Calculated properties

With PBEsol ΔSCF on r2SCAN+rVV10 geometries, we obtain for a surface O atom (bonded to Hf, and to Zr of the adsorbate; level with the adsorbate-free surface's top heavy atom) beside the adsorbed product of the step O-H* + ZrCp(NMe2)3 → O-Zr(C5H5)(NMe2)2* + HNMe2 on amorphous HfO2 bearing 6.7 OH groups per square nanometer (surface coverage 0.84 nm⁻²) (remark: its lab check passed, but had no case like this; one small patch, and a learned potential made the glass; the product may have lower forms) an EB(O 1s) (adsorbate-free surface E_vac = 0, calibrated to one experimental line) of 534.48 eV and an O 1s binding energy shift relative to the substrate peak of -0.03 eV.